{"formula": "PdAs2O6(11-20)", "sg": "P-31m, no. 162", "case": "film 9.8 angstroms in thickness", "xc": "r2SCAN", "CBM depth below vacuum [eV]": 6.37}
{"formula": "ordered BaCd0.5Zn0.5OS(11-20)", "sg": "P3m1, no. 156", "case": "film 8.2 angstroms in thickness", "xc": "HSE06", "CBM depth below vacuum [eV]": 1.72}